Task: estimate the LDA result for an isolated sheet of Cu2 Mo1 Se4 [P-42m] (2-layer-thick film).
Answer: electron affinity 4.57 eV

Task: estimate the optB88-vdW result for an Ir_Nb center in wolframite InNbO4 (1 of 4 replaced).
Answer: net spin moment of the cell 2 μB and largest spin moment on one atom 1.052 μB

Q: What does HSE06 give for the Cu1 Pt3 (10-10) surface [R-3m] (slab thickness = 5.5 Å)?
A: The density of states within about 0.2 eV of the Fermi level is 0.794 states/eV per atom.

Task: estimate the HSE12s result for the Pd1 Ti5 (1 1 0) surface [P4/mmm] (slab thickness = 8.2 Å).
Answer: computed band gap 0.00 eV

Q: What does r²SCAN give for Ru1 V2 [P-3m1]?
A: The density of states within about 0.2 eV of the Fermi level is 0.715 states/eV per atom and the mean Fermi velocity is 4.342 10⁵ m/s.

Q: What does HISS+SOC give for the K2 Na1 O4 Sb1 (1 0 0) surface [I-4] (slab thickness = 15.3 Å)?
A: The computed band gap is 5.09 eV.

Task: estimate the HSE06 result for Al7 Ga1 Pd6 Sr4 Zn2 [I-42m].
Answer: computed band gap 0.00 eV

Q: What does PBEsol give for a Cd_Ga center in Al1 Ga1 Ru4 Sc2 [P4/mmm] (1 of 4 replaced)?
A: The density of states within about 0.4 eV of the Fermi level is 0.996 states/eV per atom.

Task: estimate the HSEsol result for a neutral V_Nb center in Al1 Nb2 [I4/mcm] (supercell size: 24 atoms).
Answer: density of states within about 0.4 eV of the Fermi level 0.538 states/eV per atom

Q: What does r²SCAN+D3(BJ) give for an isolated sheet of P1 S2 Ti2 [R-3m] (3-layer-thick film)?
A: The mean distance to the nearest neighbour is 2.429 Å, the height between the outermost atoms is 22.90 Å and the mean spacing of the layers is 8.589 Å.

Task: estimate the r²SCAN+rVV10 result for Ga substituting for Pt in Sr2PtPd3 [R-3m] (1 in 4).
Answer: substitution energy 0.09 eV

Q: What does PBEsol give for the Fe6 Ge6 Mg1 (10-11) surface [P6/mmm] (slab thickness = 3.8 Å)?
A: The surface energy is 1.53 J/m².

Task: estimate the HSE12 result for a neutral V_F center (site 3 of 3) in Cu1 F5 Zn1 [C2/c] (supercell size: 28 atoms) (remark: not the ground state; doubtful).
Answer: computed widest gap near the Fermi level 3.120 eV

Task: estimate the HSE06 result for a neutral Cu vacancy (next to 12 Cu) in AgCu9 [P4/m] (30-atom cell).
Answer: density of states within about 0.4 eV of the Fermi level 0.229 states/eV per atom

Task: estimate the r²SCAN+rVV10 result for the C1 Zr2 (11-20) surface [R-3m] (slab thickness = 6.6 Å).
Answer: work function 3.14 eV

Q: What does PBEsol give for the O2 Sr1 Zn1 (10-10) surface [P3121] (slab thickness = 16.3 Å)?
A: The surface energy is 0.97 J/m².